compound, case, method, remark, energy change on adsorption of the intact molecule (negative if bound) [eV]
"amorphous Al2O3 with 7.2 OH per nm², carrying the product of O-H* + RuO4 → O-RuO3(OH)*", "H2 adsorbed, 1.11 nm² cell", rev-vdW-DF2//r2SCAN+rVV10, not checked against measurements; one patch of a glass that a learned potential made; the slab has a lower form, -0.11